First-principles data

r2SCAN gives rhombohedral CsBaBi₂Ta₃O₁₂ (space group R3̄m, rhombohedral) a net magnetic moment μ of 0.00 Bohr magnetons per atom.
r²SCAN+rVV10 predicts that hexagonal KNbO₂ (space group P6₃/mmc, hexagonal) has a net magnetic moment μ of 0.00 Bohr magnetons per atom.
r²SCAN+U predicts that trigonal BaCoO₂ (space group P3₁21, trigonal) has a net magnetic moment μ of 0.00 Bohr magnetons per atom.
r2SCAN predicts that orthorhombic BiSeCl (space group Pnma, orthorhombic) has a net magnetic moment μ of 0.00 Bohr magnetons per atom.
r2SCAN predicts that cubic Th₃InN (space group Pm3̄m, cubic) has a net magnetic moment μ of 0.00 Bohr magnetons per atom.
r²SCAN+U+rVV10 gives monoclinic CuZrO₃ (space group P2₁/c, monoclinic) (remark: the magnetic order is undecided) a net magnetic moment μ of 0.20 Bohr magnetons per atom.
r2SCAN gives MnZn5In11AlSn6Sb24 (space group P1) a net magnetic moment μ of 0.00 Bohr magnetons per atom.
r²SCAN+rVV10 gives KBaCuTeO6 (space group Imm2) a net magnetic moment μ of 0.00 Bohr magnetons per atom.
r2SCAN gives trigonal Ba₂Sc₆C₃Te₆ (space group P3̄1m, trigonal) a net magnetic moment μ of 0.00 Bohr magnetons per atom.
r2SCAN predicts that rhombohedral Ni₁₃Pd₃B (space group R3̄m, rhombohedral) has a net magnetic moment μ of 0.52 Bohr magnetons per atom.
HSE06 predicts that triclinic Sr₁₂Ta₇IO₃₂ (space group P1, triclinic) has a net magnetic moment μ of 0.00 Bohr magnetons per atom.
r2SCAN gives tetragonal Co₉Ge₄B₂ (space group I4̄2m, tetragonal) a net magnetic moment μ of 0.46 Bohr magnetons per atom.
HSE06 predicts that ZnO (space group P3m1) has a net magnetic moment μ of 0.00 Bohr magnetons per atom. When ZnO (P63mc) is measured, the saturation moment per atom is 0.0045 μB (298 K, defect-induced, 480 nm sputtered oxygen-tuned film; thicker films diamagnetic, SQUID magnetometry).
r2SCAN gives monoclinic Zr₄Mn₃Fe₃Ni₂ (space group C2/m, monoclinic) a net magnetic moment μ of 1.06 Bohr magnetons per atom.
r²SCAN+U gives tetragonal MgVSiO₄ (space group P4₁22, tetragonal) a net magnetic moment μ of 0.00 Bohr magnetons per atom.
r2SCAN predicts that orthorhombic Na₄PtOS₂ (space group Pbam, orthorhombic) has a net magnetic moment μ of 0.00 Bohr magnetons per atom.
r2SCAN gives orthorhombic HoPdSb (space group Pnma, orthorhombic) (remark: 4f moments left out) a net magnetic moment μ of 0.00 Bohr magnetons per atom.
r²SCAN+rVV10 gives trigonal RbYHf₂O₆ (space group P3̄1m, trigonal) a net magnetic moment μ of 0.00 Bohr magnetons per atom.
HSE06 predicts that monoclinic ZnSnSiO₅ (space group P2₁/m, monoclinic) has a net magnetic moment μ of 0.00 Bohr magnetons per atom.
r2SCAN predicts that tetragonal MgZr₂N₃ (space group I4/mmm, tetragonal) has a net magnetic moment μ of 0.00 Bohr magnetons per atom.
r2SCAN gives tetragonal LuZrGa₄ (space group I4̄m2, tetragonal) a net magnetic moment μ of 0.00 Bohr magnetons per atom.
r2SCAN predicts that Ba2YTaO6 (space group I4/m) has a net magnetic moment μ of 0.00 Bohr magnetons per atom.
r2SCAN predicts that orthorhombic LaAgTa₂O₇ (space group Imma, orthorhombic) has a net magnetic moment μ of 0.00 Bohr magnetons per atom.
r2SCAN predicts that Ta2WC3 (space group Pnma) has a net magnetic moment μ of 0.00 Bohr magnetons per atom.
r2SCAN predicts that cubic Hf₇Nb₂N₉ (space group Fm3̄m, cubic) has a net magnetic moment μ of 0.00 Bohr magnetons per atom.
r2SCAN gives BaAgScSeS2 (space group P21/m) a net magnetic moment μ of 0.00 Bohr magnetons per atom.
HSE06 predicts that B-type Sc2O3 (space group C2/m) has a net magnetic moment μ of 0.00 Bohr magnetons per atom.
r2SCAN gives orthorhombic Y₅HfAl₃Si₆ (space group Imm2, orthorhombic) a net magnetic moment μ of 0.00 Bohr magnetons per atom.
r2SCAN predicts that cubic TiIr₄Ga₃ (space group Im3̄m, cubic) (remark: the magnetic order is undecided) has a net magnetic moment μ of 0.06 Bohr magnetons per atom.
vdW-DF3-opt2 predicts that BaPb2As2 (space group R-3m) has a net magnetic moment μ of 0.00 Bohr magnetons per atom.
r2SCAN predicts that cubic ReTeS (space group F4̄3m, cubic) has a net magnetic moment μ of 0.00 Bohr magnetons per atom.
r2SCAN predicts that orthorhombic Hf₃AlBiN₂ (space group Pmma, orthorhombic) has a net magnetic moment μ of 0.00 Bohr magnetons per atom.